[SevenNet-0 (machine-learned potential)] rhombohedral WAu5 (R32): average volume per atom = 17.7 A^3/atom
[PBEsol] orthorhombic CdBe3Te4 (Pmm2): average volume per atom = 24.7 A^3/atom
[HSE06+D3(BJ)] monoclinic ZrPt2S2Se4 (C2/m): average volume per atom = 20.4 A^3/atom
[HSE06] monoclinic Ga2AlN2As (Cm): average volume per atom = 14.1 A^3/atom
[r2SCAN-L] tetragonal HfPdCuSi2 (I-4m2): average volume per atom = 14.9 A^3/atom
[HSE06] cubic CsVN2 (Fd-3m): average volume per atom = 17.7 A^3/atom
[SG4] orthorhombic Cu2CdTiS2Te2 (Fmm2), at 2 GPa: average volume per atom = 22.6 A^3/atom
[r²SCAN] orthorhombic Ga3AlPAs3 (Amm2): average volume per atom = 22.1 A^3/atom
[HSE06] RhPt2Ge2 (P-3m1): average volume per atom = 16.4 A^3/atom
[PBEsol] orthorhombic Cs2Ag2ZnHgSe4 (C222) (remark: doubtful: it relaxed to a cell whose proportions differ from the given one's by over 8%): average volume per atom = 26.8 A^3/atom
[PBEsol] Cd2In2O5 (R3m): average volume per atom = 14.6 A^3/atom
[optB88-vdW] half-Heusler HfPtGe (F-43m), +1.2% uniaxial strain along [001]: average volume per atom = 19.8 A^3/atom
[r²SCAN] LaHg3Si (Fmm2): average volume per atom = 23.7 A^3/atom
[PET-OMat-S (machine-learned potential)] W3TiC2Si2 (P3m1): average volume per atom = 12.9 A^3/atom
[PBEsol] CaIn3 (Fm-3m): average volume per atom = 26.0 A^3/atom
[r2SCAN+rVV10] tetragonal CuPt (P4/mmm): average volume per atom = 13.4 A^3/atom
[LDA] SrAu2ZnSn (I-4m2): average volume per atom = 21.8 A^3/atom
[r2SCAN+SOC] trigonal NbTaSi2C4 (P3m1), -0.8% uniaxial strain along [11-20]: average volume per atom = 12.3 A^3/atom
[r²SCAN] tetragonal CaAuN (P42/mmc): average volume per atom = 17.6 A^3/atom
[PET-OMat-S (machine-learned potential)] rhombohedral PbGe4SiN8 (R3m): average volume per atom = 10.8 A^3/atom
[PET-OMat-S (machine-learned potential)] rhombohedral GaAl3N4 (R-3m), +0.75% uniaxial strain along [1-100]: average volume per atom = 8.8 A^3/atom
[PBEsol] orthorhombic K2NaLiTeSe (I212121): average volume per atom = 29.1 A^3/atom
[SCAN+rVV10] MgRh5 (R32), at 12 GPa: average volume per atom = 13.1 A^3/atom
[PET-OMat-S (machine-learned potential)] KIrSe2 (R3m): average volume per atom = 23.7 A^3/atom